First-principles data

amorphous Si3N4 with 4.3 NH2 and 4.3 NH per nm², reaction NH2* + toluidine → C7H8N* + NH3 (toluidine = p-toluidine), 1.16 nm² cell, gas at 10 Pa
functional: transition-state theory on rev-vdW-DF2//r2SCAN+rVV10
remark: this method missed its lab check on sticking probabilities; crowded by its periodic images; its edge-sharing tetrahedra may be unusually reactive; one patch of a glass that a learned potential made; the slab has a lower form; with estimated vibrations
log10(net TOF / s⁻¹) at 150 °C, without competing reactions: -13.1
log10(net TOF / s⁻¹) at 250 °C, without competing reactions: -11.0
log10(net TOF / s⁻¹) at 350 °C, without competing reactions: -9.5
log10(net TOF / s⁻¹) at 450 °C, without competing reactions: -8.4